Crystal, Space group, Case, Method, Remark, Result
reaction CHCHCHCHCCCHCH* → CHCHCCCHCH* + C2H2* on Si-terminated IrSi(011) (axes b < a < c), -, -, harmonic transition-state theory on optB88-vdW//rev-vdW-DF2, the same calculation in rev-vdW-DF2 missed its lab check on barriers, "log10(kf/s⁻¹) at 200 °C 0.1; log10(kf/s⁻¹) at 300 °C 2.4; log10(kf/s⁻¹) at 400 °C 4.1; log10 of the reverse rate coefficient in s⁻¹ per surface site at 300 °C, for unit coverages of the reacting species 0.7"
gas-phase reaction Zn(NEtMe)2 → Zn(NHMe)(NEtMe) + C2H4, -, -, r2SCAN-D4//PBE0-D3(BJ), not checked against measurements, one-step enthalpic barrier at 298 K 251.8 kJ/mol
hexagonal La2O3, -, Pb replacing La, G0W0@r2SCAN + r2SCAN relaxation energies, "spin-orbit coupling matters here, and is left out; r2SCAN misplaces the host's 4f levels; the host's gap may be too narrow; not converged with the cell's size; not checked against measurements", transition level (1+/1−) above Ev 1.68 eV
the reaction SiOC(CH3)(CHC(CH3)(O))* → acac* + Si* on Ni(111), -, acac: acetylacetonate, rev-vdW-DF2, this method missed its lab check, forward activation barrier from the adsorbed reactant 0.70 eV
an isolated pair of neutral Br and Te atoms, -, lowest electronic state found, scalar-relativistic r2SCAN, -, ε_HOMO(R = 1.3 Å) -3.53 eV; ε_HOMO(R = 1.4 Å) -3.65 eV; ε_HOMO(R = 1.5 Å) -3.79 eV; ε_HOMO(R = 1.6 Å) -3.95 eV; ε_HOMO(R = 1.8 Å) -4.33 eV; ε_HOMO(R = 2 Å) -4.72 eV
Al(CH3CH(CH2)CH3)2(N(CH3)2) adsorbed on Al-terminated γ-TiAl(110), -, -, detailed balance with unit sticking on optB88-vdW//rev-vdW-DF2, the same calculation in rev-vdW-DF2 missed its lab check on binding energies, base-10 logarithm of the desorption rate constant in s⁻¹ at 200 °C -0.3; base-10 logarithm of the desorption rate constant in s⁻¹ at 300 °C 3.2; base-10 logarithm of the desorption rate constant in s⁻¹ at 400 °C 5.6
zinc-blende Si0.5Ge0.5, -, "P–vacancy defect pair (P_Ge–V_Si), an ordered alloy, charge 0, spin 1/2, about Cs symmetry, nucleus: Si with 4 Ge at 2.39 to 2.41 Å, 2.4 Å from the atom with the most spin, mean of 2 alike", DFT-HSE06, -, Voronoi atomic spin population ρ 0.044 electrons; s-orbital spin population in the atom's PAW sphere 0.001 electrons; p contribution to the site's PAW-sphere spin magnetisation 0.009 electrons; integrated d spin density inside the atomic PAW sphere 0.004 electrons
zinc-blende GaP, F-43m, "La on Ga's site, neutral", PBEsol (partly with r2SCAN force constants) + T-matrix and Boltzmann transport, "the same calculation in r2SCAN missed its lab check; from a small supercell, whose images affect the defect strongly; rough, as an atom is too loosely held to be harmonic", critical defect density nc for a 10% loss of lattice thermal conductivity (LTC) at room temperature 1.7e+18 cm⁻³; critical defect density nc for a 50% loss of lattice thermal conductivity (LTC) at room temperature 2.3e+19 cm⁻³
amorphous InGaZnO4 of low density (5.53 g/cm³), -, "In atom (with a share of the trapped electrons; neighbours O at 2.15, 2.15, 2.27 and 2.45 Å; nearest metal In at 2.97 Å; 3.25 Å from the defect) at interstitial H (charge -1; as a hydroxyl; nearest metals Ga at 2.4 Å, In at 2.6 Å, In at 2.7 Å, Ga at 2.7 Å and Ga at 2.9 Å)", LAK on r2SCAN geometries, "such values missed their lab check, which had only other elements; a learned potential made the glass; metals trap two of the electrons, and in HSE06 such forms are almost never as stable as charge +1", ¹¹⁵In NMR quadrupolar coupling parameter C_Q -248 MHz; EFG asymmetry parameter η 0.61
an O vacancy in amorphous In-Ga-Zn oxide (In:Ga:Zn = 1:4:1), -, mean over samples, HSE06 (relaxed in HSE06) + transition-state theory with r2SCAN prefactors, a learned potential made the glass; not checked against measurements, activation energy Ea for diffusion of the defect with charge +2 between 100 and 400 °C 1.49 eV
"H atom transfer from adsorbed AlHCl2 to the Al-terminated θ-CuAl2(001) surface, leaving AlCl2*", -, -, harmonic transition-state theory on optB88-vdW//rev-vdW-DF2, the same calculation in rev-vdW-DF2 missed its lab check on barriers, "log10(kf/s⁻¹) at 200 °C 9.4; log10(kf/s⁻¹) at 300 °C 10.1; log10(kf/s⁻¹) at 400 °C 10.5; log10 of the reverse rate coefficient in s⁻¹ per surface site at 300 °C, for unit coverages of the reacting species 10.2; log10 γ at 300 °C, γ = reaction probability per gas-surface collision 0.0"
Ti_Al substitution at the Σ5 (310)[001] STGB in Cu3Au-type Al3Sc, -, GB solute coverage = 0.95 atoms nm⁻², r2SCAN + Landauer transport, this method missed its lab check on pure metals' clean boundaries; what a magnetic solute adds depends strongly on the functional; the functionals differ on the solute's moment; may not be converged, spin-up resistance-area product 3.79 fΩ m²; AR_↓ 3.77 fΩ m²
reaction Ir(C2H4)2Cp(g) + 4 AlH(CH3)2(g) → IrAl(s) + AlCp(g) + 2 Al(CH3)3(g) + 2 C2H4(g) + H2(g) + 2 CH4(g), -, -, CCSD(T) with measured sublimation enthalpies and rev-vdW-DF2's formation energy of the solid, -, "change in enthalpy on reaction, ΔH, at 298 K -3.76 eV"
polar orthorhombic (Pca21) ZrO2 with Y on 12.5% of the cation sites and F on 6.25% of the anion sites, -, "stress-free, one quasi-random Zr28Y4O60F4 cell", DFT-HSE06, not checked against measurements, arithmetic mean of the Voigt and Reuss bulk moduli 200 GPa; Hill-averaged shear modulus 99 GPa
dissociation of adsorbed SiCl into adsorbed Cl and adsorbed Si on the Si-terminated Mo3Si(110) surface, -, -, harmonic transition-state theory on r2SCAN+rVV10//rev-vdW-DF2, the same calculation in rev-vdW-DF2 missed its lab check on barriers, "log10(kf/s⁻¹) at 200 °C 8.7; log10(kf/s⁻¹) at 300 °C 9.3; log10(kf/s⁻¹) at 400 °C 9.8; log10 of the reverse rate coefficient in s⁻¹ per surface site at 300 °C, for unit coverages of the reacting species 8.6"
alpha-phase Al2O3 with a clean exposed (0001) plane, -, "ordered monolayer of the carboxylic acid C5H10O2 (R-COOH → RCOO* + H*, R = butyl, H* on a surface anion), Γ = 2.56 molecules nm⁻², 1/cell", rev-vdW-DF2, this kind of calculation missed its lab check; such tilts were far too large, tilt angle of the tails relative to the surface normal 113 deg
"La,Ti-codoped polar orthorhombic (Pca2_1) HfO2 with La on 12.5% and Ti on 6.25% of the cation sites and compensating vacancies on 3.12% of the O sites", -, "no applied stress, one quasirandom Hf26La4Ti2O62 supercell, single-domain homogeneous reversal, Pbcm-mediated, O crossing from one side of the cation planes to the other", DFT-PBEsol, not checked against measurements; the polar phase is strongly distorted; includes an atom's hop to another site, "transition-state energy for polarization switching, relative to the initial polar state 214.9 meV per formula unit; end-point energy difference of the switching path (final minus initial) at fixed dopant arrangement 83.1 meV per formula unit; Psp (half the switching charge along c) 80.7 μC/cm2"
gas-phase dissociative electron attachment e⁻ + CoCl2(NCMe) → CoCl2⁻ + MeCN, -, NCMe: acetonitrile, ωB97M-V//ωB97X-D3(BJ), not checked against measurements, thermochemical threshold Eth(0 K) -1.68 eV
SiCl3CH3 adsorbed on Si-terminated TaSi2(10-12), -, -, detailed balance with unit sticking on r2SCAN+rVV10//rev-vdW-DF2, the same calculation in rev-vdW-DF2 missed its lab check on binding energies, base-10 logarithm of the desorption rate constant in s⁻¹ at 200 °C 12.1; base-10 logarithm of the desorption rate constant in s⁻¹ at 300 °C 12.7; base-10 logarithm of the desorption rate constant in s⁻¹ at 400 °C 13.1
gas-phase reaction Ru(MeCp)(dmpd) → Ru(dmpd) + MeCp, -, "dmpd: 2,4-dimethylpentadienyl", r2SCAN-D4//PBE0-D3(BJ), not checked against measurements, bond dissociation enthalpy at 298 K 499.9 kJ/mol
pristine W(100), -, "one impact of a neutral 8 eV He atom, projectile launched perpendicular to the surface, aimed to miss one top-layer tungsten atom by 1.81 Å and another by 1.89 Å, 0 K target, depths taken from the highest host atom, negative above it", r2SCAN molecular dynamics, "one trajectory, not a mean", projectile depth after 26.5 fs 0.85 Å; projectile depth after 33.8 fs 1.01 Å; projectile depth after 45.9 fs 0.31 Å; projectile depth after 55.9 fs -0.90 Å; projectile depth after 60 fs -1.53 Å; projectile depth after 67.7 fs -2.80 Å
amorphous phase of In-Ga-Zn-O with 3:1:1 cation stoichiometry, -, "Ga atom (bonded to 4 O; 3.34 Å from the defect) at an O vacancy holding one H (charge -1; as H on metal; the missing O was bonded to 3 In; nearest metals In at 1.8 Å, In at 1.9 Å, In at 2.1 Å, Ga at 3.5 Å and In at 3.7 Å)", DFT-r2SCAN, "such values missed their lab check; a learned potential made the glass; it may ionize in a larger cell; metals trap two of the electrons, and in HSE06 such forms are almost never as stable as charge +1", ⁷¹Ga NMR quadrupolar coupling parameter C_Q 20.1 MHz; EFG asymmetry parameter η 0.15
AlCl2⁺ formation via neutral loss of H2O from AlCl2(OH2)⁺ in the gas phase, -, -, ωB97M-V//ωB97X-D3(BJ), not checked against measurements, energy of dissociation at 0 K 2.35 eV
In3AlAs4, P-43m, "B on In's site, an ordered alloy, with the pure elements as reservoirs", rev-vdW-DF2 with HSE06 band edges, not checked against measurements, defect formation energy with EF halfway between the VBM and CBM 1.34 eV; favored charge state for the Fermi level at the gap center 0.00 e